- Ag₇CuCd₄Si₄S₁₆ (space group P1), treated as non-magnetic: r²SCANh calculated E_gap 2.11 eV
- HfZr₄N (space group C2/c), (100) slab: RPBE E_ads of CO (RPBE) -3.756 eV
- CrSO₄·3H₂O (space group Cc): r²SCAN+U bulk modulus B 42 GPa
- hcp titanium, dilute Cu impurity: DFT-r2SCAN Cu solution enthalpy 0.20 eV, copper solution energy E_sol at saturation 0.55 eV, Cu impurity relaxation volume Ω_rel -6.5 Å^3, change in heat of solution ΔH_sol on going from the elemental reference to saturation 0.35 eV
- Ca₂Ir₂Ga (space group Immm): DFT-r2SCAN volume 20.4 A^3/atom
- AlB2-type yttrium diboride, dilute Si impurity: DFT-r2SCAN solution energy of Si on the B site -1.02 eV, heat of solution of silicon on the boron sublattice at the solubility limit 0.98 eV, Si_B defect relaxation volume ΔV_rel 9.1 Å^3
- RbClF (space group I4/mmm): PBE0 volume 25.6 A^3/atom
- Rb₂Zn₃O₄ (space group C2/c), (110) slab: DFT-r2SCAN ionization potential 2.84 eV